Calculated properties

CdZn2Mg3S3Se3 (P31m), +2.4% uniaxial strain along [0001] by PET-OMAD-S (machine-learned potential) => energy relative to the unstrained cell 2.693 meV/atom, uniaxial stress, positive in tension 1.612 GPa
orthorhombic PtSi (Pnma), +1% biaxial strain in the (001) plane by PET-OMAD-S (machine-learned potential) => energy relative to the unstrained cell 2.521 meV/atom, mean in-plane stress, positive in tension 2.673 GPa
α-AuO2F6, +4.5% biaxial strain in the (001) plane by r²SCAN+D3(BJ) => energy relative to the unstrained cell 2.460 meV/atom, mean in-plane stress, positive in tension 0.383 GPa
yavapaiite-type BaGeP2O8 (C2/m), -3% uniaxial strain along [100] by CHGNet 0.3.0 (machine-learned potential) => energy relative to the unstrained cell 2.859 meV/atom, uniaxial stress, positive in tension -2.255 GPa
ordered CuGa0.5In0.5Se2 (I-4), +1.2% biaxial strain in the (001) plane by PET-OMat-S (machine-learned potential) => energy relative to the unstrained cell 1.295 meV/atom, mean in-plane stress, positive in tension 0.725 GPa
ordered In0.5Ga0.5S, two-dimensional (2D) nanosheet, -3% biaxial strain in its plane by CHGNet 0.3.0 (machine-learned potential) => energy relative to the unstrained cell 6.721 meV/atom, mean in-plane stress, positive in tension -1.374 N/m
Zn3InGaO6 (R3m), +3% uniaxial strain along [0001] by PET-MAD-S 1.6 (machine-learned potential) => energy relative to the unstrained cell 6.421 meV/atom, uniaxial stress, positive in tension 5.878 GPa
ordered ZrS1.5Se0.5, two-dimensional (2D) nanosheet, -0.8% biaxial strain in its plane by r2SCAN => energy relative to the unstrained cell 1.931 meV/atom, mean in-plane stress, positive in tension -0.989 N/m
wurtzite MgTe (P6_3mc), +1% biaxial strain in the (0001) plane by r2SCAN => energy relative to the unstrained cell 1.147 meV/atom, mean in-plane stress, positive in tension 0.660 GPa
high quartz (SiO2), -3% biaxial strain in the (0001) plane, other dimensions held by Tersoff (force field) => energy relative to the unstrained cell 19.09 meV/atom, mean in-plane stress, positive in tension -7.440 GPa
InSb3Te6 (Cm), +1.8% shear strain between [001] and [010] by r²SCAN+D3(BJ) => energy relative to the unstrained cell 0.682 meV/atom, shear stress 0.375 GPa
Sn2Zn2Ba (P4/nmm), +2% biaxial strain in the (001) plane by PET-OMat-S (machine-learned potential) => energy relative to the unstrained cell 3.797 meV/atom, mean in-plane stress, positive in tension 1.144 GPa